DFT results

Sn₂AgPd₈ (space group Immm, orthorhombic) was studied in r²SCAN, where its colour parameter L* equals 82, its CIELAB a* (+ red, − green) equals 1, its CIELAB b* equals 4 and its CIELAB chroma C* equals 4.

Within r²SCAN+rVV10, ZrAuKTe₂Se (space group P2₁/m, monoclinic) is found to have a V/N of 29 Å³ per atom.